{"compound": "amorphous In-Zn oxide (In:Zn = 2:1)", "system": "In atom (neighbours O at 2.14, 2.15, 2.15, 2.15, 2.19 and 2.23 Å; nearest metal Zn at 2.88 Å; 4.49 Å from the defect) at interstitial H (charge 0; as H on metal; nearest metals Zn at 1.7 Å, In at 2.1 Å, Zn at 3.0 Å, Zn at 3.3 Å and In at 3.4 Å)", "method": "LAK on r²SCAN geometries", "remark": "a learned potential made the glass; the structure isn't a minimum in HSE06; this form is never the stable one in HSE06", "net s spin on the atom (in its PAW sphere) [electrons]": -0.001, "net p spin on the atom (in its PAW sphere) [electrons]": 0.000, "net d spin on the atom (in its PAW sphere) [electrons]": 0.001}
{"compound": "amorphous In-Ga-Zn oxide (In:Ga:Zn = 1:3:2)", "system": "O atom (neighbours Zn at 1.93 Å (which has 4 O), Zn at 2.05 Å (4 O), In at 2.07 Å (4 O), Zn at 2.39 Å (5 O); 2.74 Å from the defect) at interstitial H (charge 0; as H on metal; nearest metals In at 2.2 Å, Ga at 2.7 Å, Ga at 2.9 Å, Zn at 3.0 Å and Zn at 3.0 Å)", "method": "DFT (r2SCAN)", "remark": "a learned potential made the glass; this form is never the stable one in HSE06", "net s spin on the atom (in its PAW sphere) [electrons]": 0.001, "net p spin on the atom (in its PAW sphere) [electrons]": 0.065}
{"compound": "amorphous InGaZnO4", "system": "Zn atom (neighbours O at 1.88, 1.89, 1.97 and 2.13 Å; nearest metal Ga at 2.92 Å; 4.53 Å from the defect) at an O vacancy (charge +1; the missing O was bonded to 1 Ga and 2 Zn; nearest metals Zn at 1.8 Å, Ga at 1.8 Å, Zn at 2.3 Å, Zn at 2.6 Å and Zn at 3.2 Å)", "method": "HSE06 on r²SCAN geometries", "remark": "a learned potential made the glass; it may ionize in a larger cell; this form is never the stable one in HSE06", "net s spin on the atom (in its PAW sphere) [electrons]": 0.003, "net p spin on the atom (in its PAW sphere) [electrons]": 0.003, "net d spin on the atom (in its PAW sphere) [electrons]": 0.001}
{"compound": "amorphous In-Ga-Zn oxide (In:Ga:Zn = 2:3:1)", "system": "O atom (neighbours Ga at 1.86 Å (which has 4 O), Ga at 1.91 Å (3 O), In at 2.09 Å (6 O); 3.94 Å from the defect) at an O vacancy holding one H (charge 0; as H on metal; the missing O was bonded to 1 In, 1 Ga and 1 Zn; nearest metals In at 1.9 Å, Zn at 2.1 Å, Ga at 2.3 Å, In at 3.3 Å and In at 3.4 Å)", "method": "HSE06 on r²SCAN geometries", "remark": "a learned potential made the glass; it may ionize in a larger cell; this form is never the stable one in HSE06", "net s spin on the atom (in its PAW sphere) [electrons]": 0.007, "net p spin on the atom (in its PAW sphere) [electrons]": 0.042}
{"compound": "amorphous InGaZnO_x (In/Ga/Zn molar ratio 3/1/2)", "system": "In atom (neighbours O at 2.05, 2.06, 2.10 and 2.15 Å; nearest metal Zn at 3.22 Å; 5.03 Å from the defect) at an O vacancy (charge +1; the missing O was bonded to 2 In and 1 Ga; nearest metals In at 1.9 Å, In at 2.1 Å, Ga at 2.3 Å, In at 3.3 Å and In at 3.7 Å)", "method": "LAK on r²SCAN geometries", "remark": "a learned potential made the glass; it may ionize in a larger cell; this form is never the stable one in HSE06", "net s spin on the atom (in its PAW sphere) [electrons]": 0.002, "net p spin on the atom (in its PAW sphere) [electrons]": 0.001, "net d spin on the atom (in its PAW sphere) [electrons]": 0.000}
{"compound": "non-crystalline Ga-Zn oxide of metal composition Ga:Zn = 1:1", "system": "Zn atom (neighbours O at 1.91, 1.94, 1.98 and 2.00 Å; nearest metal Zn at 2.92 Å; 4.99 Å from the defect) at an O vacancy (charge +1; the missing O was bonded to 2 Ga and 1 Zn; nearest metals Ga at 1.8 Å, Zn at 2.2 Å, Ga at 2.9 Å, Zn at 2.9 Å and Ga at 3.2 Å)", "method": "HSE06 on r²SCAN geometries", "remark": "a learned potential made the glass; this form is never the stable one in HSE06", "net s spin on the atom (in its PAW sphere) [electrons]": 0.003, "net p spin on the atom (in its PAW sphere) [electrons]": 0.003, "net d spin on the atom (in its PAW sphere) [electrons]": 0.002}
{"compound": "amorphous InGaZnO_x (In/Ga/Zn molar ratio 2/1/2)", "system": "H atom (neighbours Ga at 1.66 Å (which has 3 O), Zn at 1.68 Å (3 O); nearest O at 2.79 and 2.80 Å) at an O vacancy holding one H (charge 0; as H on metal; the missing O was bonded to 1 In, 1 Ga and 1 Zn; nearest metals Ga at 1.8 Å, Zn at 1.9 Å, In at 2.7 Å, Zn at 3.0 Å and Zn at 3.3 Å)", "method": "LAK on r²SCAN geometries", "remark": "a learned potential made the glass; it may ionize in a larger cell; this form is never the stable one in HSE06", "net s spin on the atom (in its PAW sphere) [electrons]": 0.006}
{"compound": "non-crystalline In-Ga oxide of metal composition In:Ga = 2:1", "system": "O atom (neighbours In at 2.17 Å (which has 5 O), In at 2.18 Å (6 O), In at 2.22 Å (5 O), In at 2.29 Å (6 O); 3.82 Å from the defect) at an O vacancy holding one H (charge 0; as H on metal; the missing O was bonded to 2 In and 1 Ga; nearest metals In at 1.9 Å, In at 2.0 Å, Ga at 2.7 Å, In at 3.4 Å and In at 3.6 Å)", "method": "HSE06 on r²SCAN geometries", "remark": "a learned potential made the glass; it may ionize in a larger cell; this form is never the stable one in HSE06", "net s spin on the atom (in its PAW sphere) [electrons]": 0.007, "net p spin on the atom (in its PAW sphere) [electrons]": 0.060}